Computed values

We ran r²SCAN on Fe5Pd (space group Cmmm) and found that its E_form of the lowest-energy stoichiometric antisite pair is -0.01 eV.
We ran r²SCAN on Cd4TeSe3 (space group No. 121) and found that its mass density is 5.58 g/cc, its energy relative to the most stable decomposition products is 8 meV per atom and its cohesive energy per atom is 2.48 eV per atom.
We ran r²SCAN on Ca4Ni3(CN)2C (space group No. 12) and found that its formation energy from the elements is -0.46 eV per atom.
When Ba2CdAs2 (space group Cmc21) is calculated with HSE06+D3, the formation energy from the elements is -1.13 eV per atom.
When Ho4Ge3Si (space group Pmm2) is calculated with r²SCAN (remark: 4f moments left out), the net magnetic moment μ is 0.00 μB/atom.
When Y2Ge (space group P-62m) is calculated with GGA-PBEsol, the shear modulus μ is 38 GPa and the modulus of elasticity is 96 GPa.
We ran r2SCAN+rVV10 on the In7BSe20 (20-1) surface (space group No. 8) and found that its surface energy γ is 0.15 J/m².
We ran r²SCAN on the (102) surface of SmNi2P2 (space group I4/mmm) (no spin) and found that its surface energy γ is 1.21 J/m².
When the (10-11) surface of ZrTi2 (space group P6/mmm) is calculated with r2SCAN+rVV10, the vacuum work function is 4.03 eV.
We ran r²SCAN on NaRh4Ge6 (space group No. 121) and found that its average energy of a set of vacancies is 1.77 eV.
When the (10-10) surface of Sc6FeTe2 (space group P-62m) is calculated with r²SCAN, the surface energy γ is 0.79 J/m².
We ran HSE on BaAl2Sb2O7 (space group No. 155) and found that its computed E_gap is 4.38 eV.